compound, case, method, remark, result
"silanol-terminated SiO₂ (α-cristobalite, (101) face) with 4.9 single ≡Si–OH sites per nm²", "N atom (in H3N2Ni; bonded to 2 H, N and Ni) of the adsorbed product of the step O-Ni(acac)* + N2H4 → O-Ni(NHNH2)* + Hacac (earlier: Ni(acac)2 binds at O-H and loses acac as Hacac), at a coverage of 0.61/nm²", r2SCAN+rVV10, the product may have lower forms, d(N–H) 1.02 Å; bond length d(N-N) 1.41 Å; d(N–Ni) 1.86 Å; z − z(top heavy atom of the adsorbate-free surface) 2.0 Å
hydroxylated (001) face of monoclinic-phase HfO₂ bearing 7.6 bridging OH groups per square nanometer, "N atom (in C11H24N3Zr; bonded to H, 2 C and Zr; donating an H bond to O) of reacted ZrCp(NMe2)3 (turned into C11H24N3Zr (with H from the slab, on Hf and O)), at a coverage of 0.95/nm²", r2SCAN+rVV10, other products may be lower, d(N–H) 1.02 Å; smallest bond length d(N–C) 1.47 Å; maximum N–C bond length 1.48 Å; d(N–Zr) 2.49 Å; donated H-bond length (H···O) 2.27 Å; z − z(top heavy atom of the adsorbate-free surface) 2.4 Å